DFT results

Q: What does r2SCAN+rVV10 give for free-standing defect-free H-phase MoS$_2$ monolayer with one Pd adatom, at 2% biaxial tensile strain (in its adsorbed configuration)?
A: The net Bader charge of Pd is 0.22 e, the Hirshfeld moment on Pd is 0.00 Bohr magnetons, the net magnetic moment (spin) is 0 Bohr magnetons, the r$_{min}$(Pd–S) is 2.33 angstrom and the r$_{min}$(Pd–Mo) is 2.75 angstrom.

Task: estimate the r2SCAN+rVV10 result for Pd/1H-MoSe$_2$ free-standing monolayer with a four-Se vacancy cluster made of two adjacent empty columns (one Pd atom) (in its adsorbed configuration).
Answer: net Bader charge of Pd -0.22 e, Hirshfeld moment on Pd 0.00 Bohr magnetons, net magnetic moment (spin) 0 Bohr magnetons, r$_{min}$(Pd–Mo) 2.46 angstrom and r$_{min}$(Pd–Se) 2.56 angstrom

Task: estimate the r2SCAN+rVV10 result for one Pd atom on free-standing pristine monolayer h-BN, at 6% biaxial tension (in its adsorbed configuration).
Answer: net Bader charge of Pd 0.08 e, Hirshfeld moment on Pd 0.00 Bohr magnetons, net magnetic moment (spin) 0 Bohr magnetons and r$_{min}$(Pd–N) 2.07 angstrom

Task: estimate the r2SCAN+rVV10 result for one Pd atom on a free-standing 1H-WSe$_2$ monolayer with a top-bottom Se vacancy pair at the closest possible separation (in its adsorbed configuration).
Answer: net Bader charge of Pd -0.21 e, Hirshfeld moment on Pd 0.00 Bohr magnetons, net magnetic moment (spin) 0 Bohr magnetons and r$_{min}$(Pd–W) 2.66 angstrom

Task: estimate the r2SCAN result for vacancy-mediated migration of Pd in Al3 Sc1 [Pm-3m] (substituting for Al, as a complex with a vacant Al site).
Answer: Bader charge on Pd at the saddle point -2.39 e, transition-state palladium magnetic moment 0.0 Bohr magnetons, V$_{rel}$ (saddle point) 3.5 Å³, shortest Pd-Al interatomic distance at the saddle point 2.40 angstrom and shortest Pd-Sc interatomic distance at the saddle point 3.01 angstrom